Formula	Symmetry	Method	Transverse speed of sound in a polycrystal [km/s]	Elastic Debye temperature [K]
MgCdSn2Si4O12	C2	MACE-MPA-0 (machine-learned potential)	3.108	443.1